{"compound": "VPd9Sn2", "space_group": "P4/mmm", "system": "In substituting for Sn, 1 in 4", "method": "HSE", "remark": "doubtful", "net spin magnetic moment per cell [μB]": 3.744}
{"compound": "Ir-Co-Ni-Ga compound IrCo₂NiGa₄", "space_group": "R3̄m", "system": "(112̄0) facet, t_film = 10.3 Å", "method": "r²SCAN", "N(E) within ~0.2 eV of EF [states/eV per atom]": 0.357, "spin polarisation in the vicinity of the Fermi level [%]": -7.65, "largest atomic spin magnetic moment [μB]": 1.505}
{"compound": "V-Co compound V₃Co", "space_group": "Pm3̄n", "system": "Nb incorporated on the vanadium sublattice, 1 out of 24", "method": "r²SCAN+rVV10", "substitution energy [eV]": 0.55}
{"compound": "magnesium gallium germanide Mg₂GaGe", "space_group": "P2₁/m", "method": "GGA-PBEsol", "V/N [Å3/atom]": 19.7}
{"compound": "magnesium palladium nickel oxide MgPdNiO₄", "space_group": "Imma", "system": "Pt incorporated on the Pd sublattice, 1 out of 4", "method": "BLYP", "N(E) within ~0.4 eV of EF [states/eV per atom]": 0.317, "spin polarisation in the vicinity of the Fermi level [%]": 26.64, "net spin magnetic moment per cell [μB]": 7.56, "largest atomic spin magnetic moment [μB]": 1.469}
{"compound": "strontium magnesium copper silicide SrMgCu₂Si₂", "space_group": "P3̄m1", "system": "neutral Cu-on-Mg antisite defect, calculated in a cell of 24 atoms", "method": "r²SCAN", "average outward displacement of the defect's nearest neighbors [angstrom]": -0.051, "largest displacement magnitude among host-lattice atoms [angstrom]": 0.074}
{"compound": "Ba-Mg-Ga compound BaMgGa₃", "space_group": "I4̄m2", "system": "(100) facet, t_film = 9.0 Å", "method": "HSE", "remark": "doubtful: it includes the strain energy of another functional's geometry", "surface formation energy [J/m²]": 0.78}
{"compound": "yttrium carbide Y₃C", "system": "(11-20) film, thickness ≈ 7 Å, Sc substituted for the outermost Y", "method": "r²SCAN", "N(E) within ~0.2 eV of EF [states/eV per atom]": 0.876}
{"compound": "Ge1 Sn1 Te3", "space_group": "Ima2", "system": "(010) facet, t_film = 6.3 Å", "method": "GGA-PBEsol", "⟨dNN⟩ [angstrom]": 2.798, "slab thickness d between the centres of the outermost atoms [angstrom]": 4.172, "minimum interatomic distance [angstrom]": 2.723}
{"compound": "SnGe2Si5", "space_group": "I-42m", "system": "Al substituting for Si (next to 4 Si), 1 in 25", "method": "optB88-vdW", "substitution energy [eV]": 0.41}
{"compound": "α-Si₃N₄", "system": "Cd incorporated on the Si sublattice (site 2 of 2), 1 out of 12", "method": "r²SCAN+D3(BJ)-ATM", "remark": "doubtful: the cell isn't fully relaxed", "net spin magnetic moment per cell [μB]": 2, "largest atomic spin magnetic moment [μB]": 0.398}
{"compound": "Cu2HgGeS2Te2", "space_group": "Fmm2", "system": "(110) surface, 8.7 Å film", "method": "LDA", "remark": "doubtful: the gap is so narrow that the bands may be crossed or inverted", "computed direct band gap [eV]": 0.253}
{"compound": "Bi1 Sb5 Se1 Te8", "space_group": "Cm", "method": "mBEEF", "direction-averaged hole mass mh (harmonic mean) [m_0]": 0.181}
{"compound": "lithium copper chloride Li₃CuCl₄", "space_group": "R3m", "system": "(112̄0) facet, t_film = 7.6 Å", "method": "HISS", "ionization potential [eV]": 6.82}
{"compound": "potassium rubidium rhenium bromide KRbReBr₆", "space_group": "F4̄3m", "method": "GGA-PBEsol", "remark": "not the ground state", "formation energy per atom [eV/atom]": -1.12}
{"compound": "Hf3 S4 Se6 Ti2", "system": "neutral Hf-on-Ti antisite defect (next to 4 S and 2 Se) in a sheet, calculated in a cell of 30 atoms", "method": "HISS", "computed largest eigenvalue gap in the neighborhood of the Fermi level [eV]": 1.361, "computed HOMO-LUMO energy gap ΔEHL [eV]": 1.361}